Calculated properties

Calculations on the (001) surface of CaCdNb2O7 (space group Ima2) with PBEsol (remark: may be polar) yield an E_surf of 1.18 J m-2.